Simulation summary

r2SCAN+rVV10 predicts that Ca-doped tetragonal (P42/nmc) ZrO2 with Ca on 6.25% of cation sites and compensating vacancies on 3.12% of O sites (Zr30Ca2O62 SQS supercell, one configuration, matched to the polar phase's (111) plane at 0% biaxial strain, own lowest-energy orientation) has a mean Born effective charge on Ca atoms of 2.52 e, a mean Born effective charge on Zr atoms of 5.39 e and a mean Born effective charge on O atoms of -2.69 e.